{"compound": "gas-phase addition MoO2(acac)2 + Si2H6 → Mo(SiH3O)2(acac)2", "system": "acac: acetylacetonate", "method": "ωB97X-D3(BJ)", "Si–Si distance of the broken bond in the product [Å]": 4.88, "product-state Si–Si bond order from Mayer analysis (bond broken in the reaction)": 0.00, "length of the new silicon–oxygen bond in the reaction product [Å]": 1.64, "charge on the molybdenum centre in the product by Hirshfeld partitioning [e]": 0.81, "product Hirshfeld net charge on the reaction-site Si [e]": 0.35}
{"compound": "fourth transition state in the aqueous cleavage of the Si-Si bond of SiF3-Si(SiH3)2GeH3 (a cluster model of SiGe) by F⁻", "system": "3 further explicit waters, etchant at 1 mol/L, associative path; at this point: 2 H transfers", "method": "B3LYP-D4/C-PCM", "length of the Si–Si bond to the leaving group [Å]": 4.841, "magnitude of the imaginary frequency ν‡ [cm^-1]": 502}
{"compound": "the first intermediate in the aqueous cleavage of the Si-Si bond of SiH2(SiH3)-SiH3 (a cluster model of silicon) by OH⁻", "system": "no further explicit waters, etchant at 1 mol/L, associative path; at this point: adduct", "method": "B3LYP-D4/C-PCM", "length of the Si–Si bond to the leaving group [Å]": 2.650, "length of the new Si-O bond [Å]": 1.781, "entering group–reaction centre–leaving group bond angle [°]": 174}
{"compound": "second intermediate in the aqueous cleavage of the Si-Si bond of SiHF-Si on an edge of a ten-atom cage cut from silicon and capped with H, as on a (100) face (a cluster model of silicon) by F⁻ with NH4⁺", "system": "3 further explicit waters, etchant at 1 mol/L, its parts already together, associative path; at this point: with the bond broken and a new group on the center", "method": "B3LYP-D4/C-PCM", "length of the Si–Si bond to the leaving group [Å]": 4.586}